Calculated properties

r2SCAN+rVV10 gives AsPS₃ (No. 46) a me* along a of 0.64 m0, a c-axis electron effective mass of 1.0 m0 and an effective mass of electrons along the crystallographic b axis of 3.6 m0.
r2SCAN+rVV10 gives HgHfS2 (P3m1) an electron eff. mass (ab plane) of 0.43 m0 and a c-axis electron effective mass of 0.53 m0.
r2SCAN+rVV10 gives RbTlHg₂Se₄ (No. 23) a me* along a of 0.20 m0, an effective mass of electrons along the crystallographic b axis of 0.42 m0 and a c-axis electron effective mass of 0.50 m0.
r2SCAN+rVV10 predicts that LiSrIBr₂ (No. 11) has an effective electron mass at 6° to the a* axis of 0.40 m0, an effective mass of electrons along the crystallographic b axis of 0.48 m0 and an effective mass mn* for electrons 6° away from the c axis of 0.61 m0.
r2SCAN+U gives AlCrMoO₆ (No. 102) an electron eff. mass (ab plane) of 1.6 m0 and a c-axis electron effective mass of 20 m0.
r2SCAN+U gives ErCrTeO₆ (No. 163) an electron eff. mass (ab plane) of 0.80 m0 and a c-axis electron effective mass of 1.0 m0.
r2SCAN+U+rVV10 gives Cu₂MnI₄ (No. 111) an electron eff. mass (ab plane) of 0.58 m0 and a c-axis electron effective mass of 1.0 m0.
r2SCAN+rVV10 gives GaAlS3 (Cmc21) a me* along a of 0.34 m0, a c-axis electron effective mass of 0.39 m0 and an effective mass of electrons along the crystallographic b axis of 1.5 m0.
r2SCAN gives La₃MgAlS₇ (No. 173) an electron eff. mass (ab plane) of 1.2 m0 and a c-axis electron effective mass of 1.1 m0.
r2SCAN gives NaRuF₅ (No. 15) a c-axis electron effective mass of 13 m0.
r2SCAN+rVV10 predicts that Cs₃GaS₃ (No. 12) has an electron effective mass along a direction 11° from [101] of 0.31 m0, an effective mass of electrons along the crystallographic b axis of 0.34 m0 and an electron effective mass along a direction 5° from [101̄] of 0.49 m0.
r2SCAN+rVV10 gives Tl₃PaPu₃S₈ (No. 166) an electron eff. mass (ab plane) of 25 m0.
r2SCAN+rVV10 predicts that CsRbCuBr₄ (No. 11) has an effective mass of electrons along the crystallographic b axis of 1.6 m0, an electron effective mass along a direction 3° from [101] of 4.3 m0 and an electron effective mass at 22° from the a axis of 7.9 m0.
r2SCAN+rVV10 gives Pb₂PdCl₆ (No. 14) an effective mass mn* for electrons 2° away from the c axis of 3.3 m0, an effective mass of electrons along the crystallographic b axis of 4.0 m0 and an effective electron mass at 2° to the a* axis of 17 m0.
r2SCAN+rVV10 predicts that CsCrNpS₄ (No. 2) has an electron effective mass along a direction 16° from [110] of 0.84 m0, an electron effective mass along a direction 14° from [11̄0] of 1.0 m0 and a me* (5° from c*) of 5.0 m0.
r2SCAN+U gives Y₃MnO₇ (No. 20) a me* along a of 1.2 m0, an effective mass of electrons along the crystallographic b axis of 2.0 m0 and a c-axis electron effective mass of 3.5 m0.